Calculated properties

transition-state theory on optB88-vdW//r2SCAN+rVV10 run on clean (111) facet of Cu, reaction SiMe2(NMe2)2 → C6H17N2Si* + H* (by C-H scission; SiMe2(NMe2)2 = bis(dimethylamino)dimethylsilane), 0.88 nm² cell, gas at 10 Pa (remark: r2SCAN+rVV10 missed its lab check on sticking probabilities) finished: Arrhenius activation energy of the reaction from the adsorbed state (250 °C) = 0.84 eV, log10 of the rate constant of the reaction from the adsorbed state in s⁻¹ (250 °C) = 6.7, log10 of the reverse rate constant in s⁻¹ (250 °C) = 11.7, log10 of the reaction probability per collision (250 °C) = -4.8
transition-state theory on HSE06-D3(BJ)//r2SCAN+rVV10 run on amorphous Si3N4 with 4.3 NH2 and 4.3 NH per nm², reaction N-H* + Ru(EtCp)(dmpd) → N-Ru(EtCp)* + Hdmpd (Ru(EtCp)(dmpd) = (2,4-dimethylpentadienyl)(ethylcyclopentadienyl)ruthenium) at a full inhibitor layer of acetylacetone (enol) (bound by Hacac + NH2* → C5H7O2* + NH3; 3.4 per nm²), 1.16 nm² cell, gas at 10 Pa (remark: not checked against measurements; from a constrained structure, not a true saddle; its edge-sharing tetrahedra may be unusually reactive; one patch of a glass that a learned potential made; other bonds change too; the slab has a lower form; with estimated vibrations) finished: Arrhenius activation energy of the reaction from the adsorbed state (250 °C) = 6.48 eV, log10 of the rate constant of the reaction from the adsorbed state in s⁻¹ (250 °C) = -48.2, log10 of the reaction probability per collision (250 °C) = -60.9
transition-state theory on optB88-vdW//r2SCAN+rVV10 run on clean (0001) facet of Ru, reaction Ru(EtCp)(NC4H4) → C11H12NRu* + H* (by C-H scission; Ru(EtCp)(NC4H4) = (ethylcyclopentadienyl)(pyrrolyl)ruthenium) at a full inhibitor layer of butanethiol (bound by BuSH → C4H9S* + ½ H2; 5.7 per nm²), less one molecule per cell,, 1.57 nm² cell, gas at 10 Pa (remark: not checked against measurements; an unconfirmed saddle; with estimated vibrations) finished: Arrhenius activation energy of the reaction from the adsorbed state (250 °C) = 1.26 eV, log10 of the rate constant of the reaction from the adsorbed state in s⁻¹ (250 °C) = 0.5, log10 of the reverse rate constant in s⁻¹ (250 °C) = 4.8, log10 of the reaction probability per collision (250 °C) = -10.1
transition-state theory on HSE06-D3(BJ)//r2SCAN+rVV10 run on OH-terminated a-MoO3 (4.1 OH/nm²) as a model for molybdenum native oxide, reaction O-H* + Ru(tmm)(CO)3 → O-Ru(CO)3(tmm·H)* (Ru(tmm)(CO)3 = tricarbonyl(trimethylenemethane)ruthenium) at a full inhibitor layer of (dimethylamino)trimethylsilane (bound by SiMe3(NMe2) + H* → SiC3H9* + C2H7N; 2.7 per nm²), 1.46 nm² cell, gas at 10 Pa (remark: not checked against measurements; a higher saddle may lie on the way; a surface atom is drawn up, over an unknown barrier; an unconfirmed saddle; one patch of a glass that a learned potential made; with estimated vibrations) finished: Arrhenius activation energy of the reaction from the adsorbed state (250 °C) = 1.68 eV, log10 of the rate constant of the reaction from the adsorbed state in s⁻¹ (250 °C) = -3.0, log10 of the reverse rate constant in s⁻¹ (250 °C) = 3.1, log10 of the forward rate per site in s⁻¹, ignoring the reverse reaction (250 °C) = -12.5
transition-state theory on ωB97M-V//r2SCAN+rVV10 run on amorphous Si2N2O surface terminated with 1.7 NH2, 3.4 OH and 3.4 NH groups per nm², reaction O-H* + SiCl4 → O-SiCl3* + HCl, 1.18 nm² cell, gas at 10 Pa (remark: r2SCAN+rVV10 missed its lab check on sticking probabilities; its edge-sharing tetrahedra may be unusually reactive; one patch of a glass that a learned potential made; the slab has a lower form; with estimated vibrations) finished: Arrhenius activation energy of the reaction from the adsorbed state (250 °C) = 0.48 eV, log10 of the rate constant of the reaction from the adsorbed state in s⁻¹ (250 °C) = 6.5, log10 of the reverse rate constant in s⁻¹ (250 °C) = 5.5, log10 of the reaction probability per collision (250 °C) = -5.5
transition-state theory on r2SCAN+rVV10 run on amorphous HfO2 film surface with an areal OH density of 6.7/nm², reaction [C6H5S]* + Hf(NMe2)4 → NMe2* + [C6H5S]Hf(NMe2)3 (Hf(NMe2)4 = tetrakis(dimethylamido)hafnium) at a full inhibitor layer of benzenethiol (bound by PhSH + OH* → C6H5S* + H2O; 4.2 per nm²), less one molecule per cell,, 1.19 nm² cell, gas at 10 Pa (remark: not checked against measurements; from a constrained structure, not a true saddle; one patch of a glass that a learned potential made; the true top may be higher; with estimated vibrations) finished: Arrhenius activation energy of the reaction from the adsorbed state (250 °C) = 0.16 eV, log10 of the prefactor of the reaction from the adsorbed state in s⁻¹ (250 °C) = 9.2, log10 of the rate constant of the reaction from the adsorbed state in s⁻¹ (250 °C) = 7.6, log10 of the reverse rate constant in s⁻¹ (250 °C) = 12.2, log10 of the reaction probability per collision (250 °C) = -4.0
transition-state theory on ωB97M-V//r2SCAN+rVV10 run on amorphous Al2O3 with 7.2 OH per nm², reaction O-H* + GaMe3 → O-GaMe2* + CH4 (GaMe3 = trimethylgallium) at a full inhibitor layer of (dimethylamino)trimethylsilane (bound by SiMe3(NMe2) + H* → SiC3H9* + C2H7N; 2.7 per nm²), less one molecule per cell,, 1.11 nm² cell, gas at 10 Pa (remark: not checked against measurements; one patch of a glass that a learned potential made; the slab has a lower form; with estimated vibrations) finished: Arrhenius activation energy of the reaction from the adsorbed state (250 °C) = 0.51 eV, log10 of the rate constant of the reaction from the adsorbed state in s⁻¹ (250 °C) = 8.3, log10 of the reverse rate constant in s⁻¹ (250 °C) = -7.7, Arrhenius activation energy of desorption of the gaseous product (250 °C) = 0.17 eV, log10 of the rate constant of desorption of the gaseous product in s⁻¹ (250 °C) = 10.8, log10 of the reaction probability per collision (250 °C) = -0.1
transition-state theory on r2SCAN+rVV10 run on amorphous SiO2 with 4.1 OH per nm², carrying the product of O-H* + MoOF4 → O-MoOF3* + HF, reaction MoOF3* + H2 → MoHOF2* + HF, 1.45 nm² cell, gas at 10 Pa (remark: not checked against measurements; one patch of a glass that a learned potential made; the slab has a lower form) finished: Arrhenius activation energy of the reaction from the adsorbed state (250 °C) = 1.69 eV, log10 of the prefactor of the reaction from the adsorbed state in s⁻¹ (250 °C) = 9.6, log10 of the rate constant of the reaction from the adsorbed state in s⁻¹ (250 °C) = -6.6, log10 of the reverse rate constant in s⁻¹ (250 °C) = 9.7, log10 of the reaction probability per collision (250 °C) = -18.9
transition-state theory on optB88-vdW//r2SCAN+rVV10 run on clean (110) facet of W, reaction HfCp(OMe)3 → C8H13HfO3* + H* (by C-H scission; HfCp(OMe)3 = (cyclopentadienyl)trimethoxohafnium) at a full inhibitor layer of acetylacetone (enol) (bound by Hacac → C5H7O2* + ½ H2; 2.7 per nm²), less one molecule per cell,, 1.48 nm² cell, gas at 10 Pa (remark: not checked against measurements; from a constrained structure, not a true saddle; with estimated vibrations) finished: Arrhenius activation energy of the reaction from the adsorbed state (250 °C) = 1.16 eV, log10 of the rate constant of the reaction from the adsorbed state in s⁻¹ (250 °C) = 2.0, log10 of the reaction probability per collision (250 °C) = -3.0
transition-state theory on HSE06-D3(BJ)//r2SCAN+rVV10 run on amorphous WO3 with 4.1 × 10¹⁴ OH/cm² (model of W native oxide), reaction O-H* + HfCl4 → O-HfCl3* + HCl at a full inhibitor layer of acetic acid (bound by AcOH + OH* → C2H3O2* + H2O; 3.4 per nm²), 1.46 nm² cell, gas at 10 Pa (remark: not checked against measurements; from a constrained structure, not a true saddle; one patch of a glass that a learned potential made; with estimated vibrations) finished: Arrhenius activation energy of the reaction from the adsorbed state (250 °C) = 1.68 eV, log10 of the rate constant of the reaction from the adsorbed state in s⁻¹ (250 °C) = -2.6, log10 of the reverse rate constant in s⁻¹ (250 °C) = 3.6, log10 of the reaction probability per collision (250 °C) = -7.4
transition-state theory on HSE06-D3(BJ)//r2SCAN+rVV10 run on Si(100)-(2×1), with one Cl on each dimer atom, reaction Cl* + SiMe3(NMe2) → NMe2* + SiMe3Cl (SiMe3(NMe2) = (dimethylamino)trimethylsilane), 1.18 nm² cell, gas at 10 Pa (remark: r2SCAN+rVV10 missed its lab check on sticking probabilities; a higher saddle may lie on the way) finished: Arrhenius activation energy of the reaction from the adsorbed state (250 °C) = 1.89 eV, log10 of the rate constant of the reaction from the adsorbed state in s⁻¹ (250 °C) = -9.4, log10 of the reverse rate constant in s⁻¹ (250 °C) = -9.7, log10 of the reaction probability per collision (250 °C) = -22.6
transition-state theory on r2SCAN+rVV10 run on pristine NiSi(010) in the Pnma setting, where b is the smallest lattice parameter, reaction Ru(tmm)(CO)3 → Ru(tmm)(CO)2* + CO* (Ru(tmm)(CO)3 = tricarbonyl(trimethylenemethane)ruthenium) at a full inhibitor layer of aniline (bound by aniline → C6H6N* + H*; 2.7 per nm²), 1.13 nm² cell, gas at 10 Pa (remark: not checked against measurements; from a constrained structure, not a true saddle; the slab has a lower form; with estimated vibrations) finished: Arrhenius activation energy of the reaction from the adsorbed state (250 °C) = 1.04 eV, log10 of the prefactor of the reaction from the adsorbed state in s⁻¹ (250 °C) = 10.9, log10 of the rate constant of the reaction from the adsorbed state in s⁻¹ (250 °C) = 1.0, log10 of the reverse rate constant in s⁻¹ (250 °C) = 11.2, log10 of the forward rate per site in s⁻¹, ignoring the reverse reaction (250 °C) = -5.8
transition-state theory on rev-vdW-DF2//r2SCAN+rVV10 run on bare WC(0001), ending in W, reaction SiMe3(NMe2) → C5H14NSi* + H* (by C-H scission; SiMe3(NMe2) = (dimethylamino)trimethylsilane), 0.88 nm² cell, gas at 10 Pa (remark: this method missed its lab check on sticking probabilities; a lower, reacted state exists) finished: Arrhenius activation energy of the reaction from the adsorbed state (250 °C) = 0.18 eV, log10 of the rate constant of the reaction from the adsorbed state in s⁻¹ (250 °C) = 10.1, log10 of the reverse rate constant in s⁻¹ (250 °C) = -4.5, log10 of the reaction probability per collision (250 °C) = 0.0
transition-state theory on rev-vdW-DF2//r2SCAN+rVV10 run on Cu2O(100) with 5.6 bridging OH/nm² (model of native copper oxide), reaction Ru(EtCp)2 → C14H17Ru* + H* (by C-H scission, and then H2O leaves to the gas; Ru(EtCp)2 = bis(ethylcyclopentadienyl)ruthenium) at a full inhibitor layer of ethanol (bound by EtOH + OH* → C2H5O* + H2O; 5.6 per nm²), less one molecule per cell,, 1.43 nm² cell, gas at 10 Pa (remark: not checked against measurements; from a constrained structure, not a true saddle; the highest top is that of the by-product's leaving; with estimated vibrations) finished: Arrhenius activation energy of the reaction from the adsorbed state (250 °C) = 1.77 eV, log10 of the rate constant of the reaction from the adsorbed state in s⁻¹ (250 °C) = -3.0, log10 of the reaction probability per collision (250 °C) = -16.8
transition-state theory on optB88-vdW//r2SCAN+rVV10 run on bare TiN(100), reaction Mo(NtBu)2(NMe2)2 → Mo(NtBu)2(NMe2)* + NMe2* (Mo(NtBu)2(NMe2)2 = bis(tert-butylimido)bis(dimethylamido)molybdenum) at a full inhibitor layer of butanethiol (bound by BuSH → C4H9S* + ½ H2; 5.6 per nm²), 1.78 nm² cell, gas at 10 Pa (remark: not checked against measurements; a surface atom is drawn up, over an unknown barrier; from a constrained structure, not a true saddle; its electronic state is in doubt; the reference layer relaxed to a lower form; with estimated vibrations) finished: Arrhenius activation energy of the reaction from the adsorbed state (250 °C) = 6.05 eV, log10 of the rate constant of the reaction from the adsorbed state in s⁻¹ (250 °C) = -49.7, log10 of the reaction probability per collision (250 °C) = -62.5
transition-state theory on HSE06-D3(BJ)//r2SCAN+rVV10 run on amorphous TiO2 film surface with an areal OH density of 4.1/nm², reaction O-H* + HfCp(OMe)3 → O-Hf(C5H5)(OMe)2* + MeOH (HfCp(OMe)3 = (cyclopentadienyl)trimethoxohafnium), 1.46 nm² cell, gas at 10 Pa (remark: r2SCAN+rVV10 missed its lab check on sticking probabilities; one patch of a glass that a learned potential made; with estimated vibrations) finished: Arrhenius activation energy of the reaction from the adsorbed state (250 °C) = 0.33 eV, log10 of the rate constant of the reaction from the adsorbed state in s⁻¹ (250 °C) = 9.5, log10 of the reverse rate constant in s⁻¹ (250 °C) = 7.7, log10 of the reaction probability per collision (250 °C) = 0.0
transition-state theory on r2SCAN+rVV10 run on hydroxylated monoclinic ZrO2(-111), with 4.5 bridging OH per nm², reaction O-H* + HfCl4 → O-HfCl3* + HCl at a full inhibitor layer of trimethoxy(propyl)silane (bound by Si(nPr)(OMe)3 + H* → SiC5H13O2* + CH4O; 2.3 per nm²), 1.33 nm² cell, gas at 10 Pa (remark: not checked against measurements; other bonds change too; with estimated vibrations) finished: Arrhenius activation energy of the reaction from the adsorbed state (250 °C) = 0.97 eV, log10 of the prefactor of the reaction from the adsorbed state in s⁻¹ (250 °C) = 11.3, log10 of the rate constant of the reaction from the adsorbed state in s⁻¹ (250 °C) = 2.0, log10 of the reverse rate constant in s⁻¹ (250 °C) = 11.1, log10 of the reaction probability per collision (250 °C) = -11.5
transition-state theory on r2SCAN+rVV10 run on clean (111) facet of Pt, reaction [C4H9S]* + HfCl4 → Cl* + [C4H9S]HfCl3 at a full inhibitor layer of butanethiol (bound by BuSH → C4H9S* + ½ H2; 5.4 per nm²), 1.67 nm² cell, gas at 10 Pa (remark: not checked against measurements; from a constrained structure, not a true saddle; the products lie above the transition state; with estimated vibrations) finished: Arrhenius activation energy of the reaction from the adsorbed state (250 °C) = 1.51 eV, log10 of the prefactor of the reaction from the adsorbed state in s⁻¹ (250 °C) = 12.4, log10 of the rate constant of the reaction from the adsorbed state in s⁻¹ (250 °C) = -2.1, log10 of the reaction probability per collision (250 °C) = -16.0
transition-state theory on r2SCAN+rVV10 run on clean Si0.5Ge0.5(100)-p(2×2) with buckled dimers, reaction SiH3Me → SiH2Me* + H* (SiH3Me = methylsilane), 1.22 nm² cell, gas at 10 Pa (remark: this method missed its lab check on sticking probabilities; a lower path may exist; one random arrangement of the alloy) finished: Arrhenius activation energy of the reaction from the adsorbed state (250 °C) = 0.42 eV, log10 of the prefactor of the reaction from the adsorbed state in s⁻¹ (250 °C) = 12.7, log10 of the rate constant of the reaction from the adsorbed state in s⁻¹ (250 °C) = 8.7, log10 of the reverse rate constant in s⁻¹ (250 °C) = -4.2, log10 of the forward rate per site in s⁻¹, ignoring the reverse reaction (250 °C) = 2.6
transition-state theory on optB88-vdW//r2SCAN+rVV10 run on clean (110) facet of Mo, reaction MoO2Br2 → MoO2Br* + Br* at a full inhibitor layer of bis(dimethylamino)dimethylsilane (bound by SiMe2(NMe2)2 → SiC6H17N2* + ½ H2; 2.0 per nm²), less one molecule per cell,, 1.54 nm² cell, gas at 10 Pa (remark: not checked against measurements; an unconfirmed saddle; with estimated vibrations) finished: Arrhenius activation energy of the reaction from the adsorbed state (400 °C) = 0.49 eV, log10 of the rate constant of the reaction from the adsorbed state in s⁻¹ (400 °C) = 9.6, log10 of the forward rate per site in s⁻¹, ignoring the reverse reaction (400 °C) = 4.1
transition-state theory on r2SCAN+rVV10 run on native cobalt oxide, modelled as wurtzite CoO(0001) with 5.7 bridging OH/nm², reaction Mo(CO)6 → Mo(CO)5* + CO, 1.40 nm² cell, gas at 10 Pa (remark: this method missed its lab check on sticking probabilities) finished: Arrhenius activation energy of the reaction from the adsorbed state (250 °C) = 0.83 eV, log10 of the prefactor of the reaction from the adsorbed state in s⁻¹ (250 °C) = 11.8, log10 of the rate constant of the reaction from the adsorbed state in s⁻¹ (250 °C) = 3.9, log10 of the reverse rate constant in s⁻¹ (250 °C) = 9.4, log10 of the reaction probability per collision (250 °C) = -7.8
transition-state theory on r2SCAN+rVV10 run on clean C54-TiSi2(001), reaction MoO2Cl2 → MoOCl* + O* + Cl* (in which further bonds part too), 1.57 nm² cell, gas at 10 Pa (remark: this method missed its lab check on sticking probabilities; a lower path may exist; other bonds change too; the slab has a lower form; with estimated vibrations) finished: Arrhenius activation energy of the reaction from the adsorbed state (250 °C) = 0.18 eV, log10 of the prefactor of the reaction from the adsorbed state in s⁻¹ (250 °C) = 12.7, log10 of the rate constant of the reaction from the adsorbed state in s⁻¹ (250 °C) = 10.9, log10 of the reverse rate constant in s⁻¹ (250 °C) = 4.1, log10 of the reaction probability per collision (250 °C) = 0.0